Q: What does PBEsol+D3(BJ) give for InGa2AlP4 (11-20) [P3m1] (slab thickness = 9.8 Å) (remark: doubtful: it includes the strain energy of another functional's geometry)?
A: The E_surf is 0.99 J/m^2.

Q: What does PET-MAD-S 1.6 (machine-learned potential) give for a Pb substitutional on Ag in AgCuZnGeTe4 [I-4] (1 of 4 replaced)?
A: The substitutional energy is 0.64 eV.

Q: What does SG4 give for a (010) film of MgPdF4 (~13 Å slab cut parallel to {110} of the tetragonal parent structure, with Cl occupying the outermost F sites)?
A: The near-Fermi-level density of states (DOS, window half-width ≈ 0.2 eV) is 0.770 states/eV per atom.

Task: estimate the AM05 result for Y4Co3Ga [Pmm2] (remark: doubtful: it includes the strain energy of another functional's geometry).
Answer: formation energy -0.26 eV/atom

Q: What does LDA+U give for a neutral vacant F site (site 5 of 6) in a sheet of MnAs2F12 (supercell of 45 atoms) (remark: doubtful)?
A: The E_vac − E_CBM is 7.66 eV.

Task: estimate the r²SCAN result for Ti3C2O (010) [C2/m] (slab thickness = 9.1 Å).
Answer: E_surf 2.64 J/m^2

Task: estimate the r²SCAN result for Ca2MgO3 [Immm].
Answer: atomic volume 12.3 A^3/atom

Task: estimate the HSE06 result for Cu4Zn2Sn2Se3STe4 [Cm].
Answer: theoretical band-gap energy 0.29 eV

Task: estimate the r²SCAN result for Cd substituting for Ag in Pt3Ag [I4/mmm] (1 in 8).
Answer: substitutional energy -0.95 eV

Q: What does BEEF-vdW give for a neutral Ti vacancy in TiNb4C4 [I4/m] (36-atom cell, from the pure elements) (remark: doubtful: it includes the strain energy of another functional's geometry)?
A: The defect formation energy is 3.67 eV.

Task: estimate the PBEsol result for a (010) film of Zr3Pt3ZnAl2 (film thickness ca. 12 Å, Miller–Bravais indices {10-10} in the underlying hexagonal lattice).
Answer: theoretical band-gap energy 0.00 eV

Q: What does PBEsol give for Fr2HCl [R-3m]?
A: The atomic volume is 38.1 A^3/atom.

Task: estimate the PET-OMat-S+D3(BJ) (machine-learned potential) result for neutral interstitial Ne in ScAsO3 [R3m] (relative to the pure elements, supercell of 35 atoms).
Answer: defect formation energy 0.78 eV

Q: What does HSE06 give for Si substituting for C (site 1 of 3) in Ti4MoC5 [R-3m] (1 in 20)?
A: The substitutional energy is 3.83 eV.

Task: estimate the PBEsol result for neutral interstitial H in Sc2HfS4 [Cmmm] (relative to the pure elements, supercell of 28 atoms).
Answer: defect formation energy 0.63 eV

Task: estimate the LDA result for TiPtNiZn [I-4m2].
Answer: theoretical band-gap energy 0.00 eV

Task: estimate the optB88-vdW result for the (110) surface of NiMoO4 [Cmcm] (14.1 Å film) (remark: doubtful: the run may have ended in a false, metastable or unconverged electronic or spin state).
Answer: magnetization M 0.44 μB per atom

Task: estimate the SevenNet-0 (machine-learned potential) result for Hf3Zr6N (110) [Cmc2_1] (slab thickness = 8.3 Å).
Answer: E_surf 1.20 J/m^2

Task: estimate the LDA result for Sr5CaO6 (010) [C2/m] (slab thickness = 16.1 Å).
Answer: E_vac − E_CBM 1.52 eV

Q: What does HISS give for Mg4GaSn [P4/mmm]?
A: The near-Fermi-level density of states (DOS, window half-width ≈ 0.2 eV) is 0.313 states/eV per atom.

Task: estimate the WC result for a neutral As vacancy (site 2 of 2) in InGaAs2 [C222] (24-atom cell).
Answer: theoretical widest gap in the density of states around E_F 0.406 eV and theoretical energy gap between occupied and unoccupied states 0.000 eV
Experiment gives undoped Ga0.5In0.5As (alloy, F-43m) a band gap of 0.81 eV.

Q: What does TM give for Sr2LaO3 [C2/m]?
A: The near-Fermi-level density of states (DOS, window half-width ≈ 0.4 eV) is 0.263 states/eV per atom.

Q: What does HSE06 give for MgCdZnSe3 (10-10) [P6_3mc] (slab thickness = 3.6 Å)?
A: The E_vac − E_CBM is 3.16 eV.

Task: estimate the PBEsol result for Ca2AgGaSe4 [I-42m].
Answer: static relative permittivity 8.6

Task: estimate the r²SCAN+rVV10 result for a sheet of GeBi2S2Te2 [R3m] (layer number N = 1) (remark: doubtful).
Answer: E_vac − E_CBM 3.93 eV

Q: What does PET-OMat-S (machine-learned potential) give for Zr3Ti3N [P1]?
A: The isotropic shear modulus μ (Hill approximation) is 43.07 GPa, the polycrystalline Young's modulus (Hill) is 114.0 GPa, the highest Γ-point phonon frequency of the simulation cell is 517.0 1/cm, the alloy formation enthalpy from the P-31m parent compounds Zr6N and Ti6N is 35.78 meV per atom, the Poisson's ratio (Voigt–Reuss–Hill average) is 0.323 and the longitudinal wave speed c_L in a polycrystal is 5.383 km s⁻¹.

Q: What does r²SCAN give for a Zn substitutional on Cu in Rb2Cu2TiS4 [P4_2/mcm] (1 of 8 replaced)?
A: The substitutional energy is 0.77 eV.

Task: estimate the r²SCAN+SOC result for a neutral vacant La site in LaZn4 [Cmcm] (supercell of 30 atoms).
Answer: near-Fermi-level density of states (DOS, window half-width ≈ 0.4 eV) 0.566 states/eV per atom

Q: What does HSE06 give for an Ag substitutional on Cu in stannite-type Cu2HgSnSe4 (1 of 8 replaced) (remark: doubtful: it includes the strain energy of another functional's geometry)?
A: The substitutional energy is 0.29 eV.

Q: What does PBEsol give for a K substitutional on Nb in cubic pyrochlore Ca2Nb2O7 (1 of 8 replaced)?
A: The substitutional energy is 12.12 eV.

Task: estimate the HSE06 result for Pb substituting for Ga in GaAl2Sb3 [P2] (1 in 4) (remark: doubtful: it includes the strain energy of another functional's geometry).
Answer: substitutional energy 1.37 eV

Q: What does PBEsol give for SnGeSe4 [P-42c]?
A: The atomic volume is 28.2 A^3/atom.